crystal	case	theory	remark	result
gas-phase reaction SnMe3(nPr) → SnHMe3 + propene	-	CCSD(T)//PBE0-D3(BJ)	not checked against measurements	one-step activation enthalpy at 298 K 315.2 kJ mol⁻¹
gas-phase protolysis Ru(EtCp)(dmpd) + HCOOH → Ru(EtCp)(HCOO) + Hdmpd	Hdmpd: 2,4-dimethyl-1,3-pentadiene, dmpd: 2,4-dimethylpentadienyl	PW6B95-D3(BJ)//ωB97X-D3(BJ)	the same calculation in ωB97M-V missed its lab check on activation energies; the saddle lies below the separated products; part of the path wasn't followed, so the barrier may be higher	ΔH‡ (298 K, singlet path, vs. separated reactants) 68.2 kJ mol⁻¹